DFT results

(Mg, Si)-codoped w-GaN with Mg on 25% and Si on 25% of cation sites, zero stress, one Ga24Mg12Si12N48 special quasirandom structure (SQS)
functional: r2SCAN+rVV10
mean Bader charge of Ga: 1.66 e
mean Bader charge of Mg: 1.70 e
mean Bader charge of Si: 3.14 e
mean Bader charge of N: -2.04 e

a free-standing (111) film of 3 cation layers cut from polar orthorhombic (Pca21) ZrO2, polar axis c, with 4 H2O taken up on each face per 46 Å² cell
functional: r2SCAN on r2SCAN+rVV10 geometries
remark: not checked against measurements
energy of the crystal that it was cut from relative to the bulk monoclinic (P21/c) phase: 50.0 meV per cation